epsilon-Co<sub>3</sub>N was studied in r²SCAN, where its mean Bader charge (Co) equals 0.43 e and its mean Bader charge (N) equals -1.29 e.